DFT results

[DFT (PBEsol)] Sn₂CuAu₂Ni₃ [Pm, no. 6], +2.4% [100] uniaxial strain: DOS near E_F (about ±0.2 eV) = 0.567 states/eV per atom, strain energy E_s = 2.204 meV per atom, axial stress under uniaxial loading (tensile positive) = 1.846 GPa
[r2SCAN meta-GGA] VS [Pnma, no. 62], uniaxial ε_[100] = +1.6%, ε_⊥ = 0: DOS near E_F (about ±0.2 eV) = 0.907 states/eV per atom
[DFT (PBEsol)] Fe [Fm3̄m, no. 225]: DOS near E_F (about ±0.2 eV) = 1.631 states/eV per atom, average v_F = 3.772 10⁵ m/s, spin polarization near the Fermi level = -8.82 %, G_H = 188.6 GPa, Young's modulus (Voigt–Reuss–Hill average) = 467.8 GPa, second-order elastic constant C44 = 261.6 GPa; vs experiment: Fe (Im-3m): shear modulus 81.6 GPa (293 K), Young's modulus 211.4 GPa (293 K, soft iron)
[r2SCAN meta-GGA] Au2InBi2 [P63/mmc], at 6 GPa: DOS near E_F (about ±0.2 eV) = 0.319 states/eV per atom